DFT results

r²SCAN run on Cr5Se6Ti [P-31m] (remark: doubtful) finished: magnetization M = 1.5 μB per atom